DFT results

1. HfRhPdZn (space group I-4m2): DFT-PBEsol directionally averaged resistivity–mean free path product 13.89 10⁻¹⁶ Ω m², product of resistivity and electron mean free path in the ab plane 41.11 10⁻¹⁶ Ω m², product of resistivity and electron mean free path along the c direction 5.977 10⁻¹⁶ Ω m², VRH Poisson's ratio 0.340, vL (polycrystal) 4.733 km s⁻¹, transverse acoustic velocity vT in polycrystalline form 2.331 km s⁻¹
2. MgGa2Te4 (space group I-4): AM05 (remark: doubtful: it includes the strain energy of another functional's geometry) ΔEf -0.4 eV atom⁻¹
3. Sr3CaBr8 (space group I4/mmm), uniaxial strain ∥ [001]: -1.5%: evGW0@PBEsol computed energy gap 6.0 eV
4. BaSrSb2O4Cl2 (space group Amm2): HSE06+BSE binding energy E_bind of the lowest momentum-direct exciton 0.693 eV, refractive index n at 589 nm with electron-hole interaction 2.146
5. NbGa (space group Cmcm), under biaxial strain of -1.5% in the (010) plane, other dimensions fixed: hybrid DFT (HSE06) lowest optical phonon frequency at Γ (imaginary shown as negative) 91.90 cm-1
6. Mo3S3Se2Te (space group Cm), biaxially strained by +1.5% in the (001) plane: r²SCAN+D3(BJ) V/N 20 Å³/atom
7. BaPtSn2 (space group R-3m): GAM V/N 30 Å³/atom
8. orthorhombic AgCNS, biaxially strained by -2% in the (001) plane: DFT (r2SCAN) energy relative to the unstrained structure 1.622 meV per atom, ⟨σ∥⟩ (tension positive) -0.633 GPa
9. Ba2CuO2I (space group R-3m): GW (G0W0 from r²SCAN) computed energy gap 3.4 eV
10. PbCaF4 (space group I4_1/amd): DFT (r2SCAN) electron effective mass m* 0.92 mₑ
11. CsNaPdH2 (space group I4mm): DFT-PBEsol (remark: without LO-TO splitting) ω_max(Γ) 1768 cm-1
12. Zn6S3SeTe2 (space group P3m1): PET-OMAD-S (machine-learned potential) incompressibility 62 GPa
13. CaMgZn2Al (space group I-4m2), +1.5% biaxial strain in the (001) plane, other dimensions held: SOGGA (remark: without LO-TO splitting) ω_max(Γ) 267 cm-1
14. coloradoite (HgTe), uniaxially strained by -1.5% along [110], zero transverse strain: B3PW91 (remark: doubtful: the reference from which the result counts may be unsound) energy relative to the unstrained structure 0.568 meV per atom
15. H4SnNI3 (space group R3): DFT (r2SCAN) lowest optical phonon frequency at Γ (imaginary shown as negative) 34.62 cm-1
16. BaSrW2O8 (space group I-4): mTASK (remark: doubtful) hole effective mass (harmonic mean over directions) 2.917 mₑ
17. CaMnF6 (space group R-3), under biaxial strain of +1.5% in the (0001) plane, other dimensions fixed: r²SCAN+rVV10 (remark: doubtful: it relaxed to a cell whose proportions differ from the given one's by over 8%) maximum local spin moment 2.569 Bohr magnetons, energy relative to the unstrained structure 0.811 meV per atom, ⟨σ∥⟩ (tension positive) 0.630 GPa
18. MgCdSi2P4 (space group I-4): r²SCAN+rVV10 V/N 21 Å³/atom
19. InGa3N4 (space group Pmm2): DFT (r2SCAN) V/N 12 Å³/atom
20. alpha′-Ag3In, under +3.6% shear between [110] and [001]: hybrid DFT (HSE06) lowest optical phonon frequency at Γ (imaginary shown as negative) 89.18 cm-1
21. SrSbO2Cl (space group Cmcm): DFT (LDA) electron effective mass m* 0.69 mₑ
22. Ta9Sn2Pb (space group C2/m): PET-OMAD-S (machine-learned potential) (remark: without LO-TO splitting) ω_max(Γ) 210 cm-1
23. Al2PAs (space group P3m1), uniaxial strain ∥ [0001]: +1.5%: DD-r²SCANH computed energy gap 2.6 eV
24. Li2TlGaS4 (space group I-4), at the lattice parameters of Li2TlGaSe4: evGW0@r²SCAN computed energy gap 3.1 eV